1. SiO₂(101) (α-cristobalite, 4.9 single silanols/nm²), band of the O-H stretch of OH bonded to Zn (one mode per cell) at the reacting site before the step Zn-O-H* + Hf(NMe2)4 → Zn-O-Hf(NMe2)3* + HNMe2 (earlier: ZnMe2 binds at O-H and loses Me as CH4, then H2O replaces the grafted group's Me with OH, releasing CH4), cell area 1.6 nm²: rev-vdW-DF2 (remark: not checked against measurements) per-cell infrared absorption intensity for light polarized normal to the surface 4.4 km/mol